Calculated properties

Crystal, Symmetry, System, Method, Remark, Result
"Ti-substituted Pca2₁ HfO2, 6.25% of cation sites", -, "(001) film at +1% biaxial strain, one quasi-random Hf30Ti2O64 cell, uniform polarization reversal with the polar and spacer layers swapping roles", r2SCAN+rVV10, not checked against measurements, "ΔE between final and initial polarization states, E_final − E_initial, with dopants kept on their original sites 0.0 meV per formula unit; spontaneous polarization Ps (half the switched charge along c) 49.1 μC/cm²"
hexagonal La2O3, P-3m1, "Si on La's site next to interstitial H, charge +2, C1 but nearly Cs symmetry, local vibrational mode: the 3rd highest of 7", RPBE at r2SCAN's lattice, "its lab check passed, but had no case like this; may depend on the cell's size and k-points", harmonic frequency 845 cm-1
monoclinic zirconium dioxide, -, "defect pair of Al on the Zr site and La on the Zr site, charge -1, spin 1/2, about C1 symmetry, nucleus: Zr with 7 O at 2.08 to 2.22 Å, 3.1 Å from the atom with the most spin", DD-PBE0 on HSE06 geometries, this charge is never the stable one; the isotropic part is numerically unsure by about 3 MHz; the isotropic part lacks core polarization, isotropic hyperfine parameter a for zirconium-91 5.52 MHz
O-precovered Rh(111) (11.9 O per nm²) with adsorbed CH2OH, -, 1.01 nm² cell, rev-vdW-DF2, "this method missed its lab check on clean surfaces; the layer rearranges into a higher form than its reference, and a lower one may exist", "formation energy relative to CH4(g), H2O(g) and H2(g) 1.30 eV; E_ads − E_ads(clean surface), positive if weaker 0.39 eV"
"fluorinated monoclinic HfO2(-111), with 18.3 F per nm²", -, "reaction Hf* + TMEDA(g) → Hf(TMEDA)* (TMEDA = tetramethylethylenediamine) at a top Hf atom (originally bonded to 6 F; already out on the surface, 6.3 Å from its lattice site), in a rebuilt form of the surface, 1.31 nm² cell", HSE06-D3(BJ)//r2SCAN+rVV10, "not checked against measurements; the surface has many rebuilt forms, and lower ones may exist; the surface is metastable, as it has a lower form", ΔE_uptake of the ligand -2.73 eV
amorphous gallium-zinc oxide (1:2 Ga:Zn), -, "Zn atom (bonded to 4 O at 1.94 to 2.04 Å), defect-free, quenched sample 5", r2SCAN with semicore states, "such values missed their lab check; a learned potential made the glass; the sign means little, as η is near 1", C_Q (e²qQ/h) of ⁶⁷Zn 14.3 MHz
O vacancy with added NH near the interface of amorphous HfO2 on amorphous In2O3, -, 0.0 Å into the amorphous HfO2 from interface 1, HSE, one site in one model; the passivant doesn't stay bonded at the defect; the defect moves or rebonds away from this site; its depth differs with its charge; this method missed its lab check, isotropic 14N hyperfine parameter at the most spin-polarized atom in charge state +5 38.2 MHz
monoclinic gallium(III) oxide, -, "Tc on the Ga site, charge +3, spin 1/2, on the Ga site with 4 O at a mean 1.84 Å, about Cs symmetry, nucleus: Ga with 4 O at 1.81 to 1.97 Å, 3.16 Å from the atom with the most spin, mean of 2 alike", r2SCAN on HSE06 geometries, -, e²qQ/h for ⁶⁹Ga 52.7 MHz; N↑ − N↓ in the atom's Voronoi cell 0.007 electrons